According to r²SCAN, CsMoO3(OH) in No. 14 has an electronic permittivity by r2SCAN of 2.67.
In experiments on BN (F-43m), the electronic permittivity is 4.5 (cubic, 300 K). According to r²SCAN, BN in F-43m has an electronic permittivity by r2SCAN of 4.43.
According to r²SCAN, β-silver aluminium oxide has an electronic permittivity by r2SCAN of 3.86.
At the r²SCAN level, Rb2K2In2O3 in No. 2 shows an electronic permittivity by r2SCAN of 4.44.
According to r²SCAN, demicheleite-(Br) (BiSBr) in Pnma has an electronic permittivity by r2SCAN of 7.51.
According to r²SCAN, Rb3WO4F in P63mc has an electronic permittivity by r2SCAN of 2.44.
According to r²SCAN, TaS2Cl2 in No. 2 has an electronic permittivity by r2SCAN of 4.84.
At the r²SCAN level, tetragonal SiS2 in I-42d shows an electronic permittivity by r2SCAN of 4.85.
At the r²SCAN level, Y3ScO6 in No. 148 shows an electronic permittivity by r2SCAN of 3.86.
According to r²SCAN, Tl2Cu2GeS4 in P2/c has an electronic permittivity by r2SCAN of 9.09.
According to r²SCAN, gahnite (zinc aluminate) has an electronic permittivity by r2SCAN of 3.22.
At the r²SCAN level, scheelite-type AgTcO4 in I41/a shows an electronic permittivity by r2SCAN of 5.12.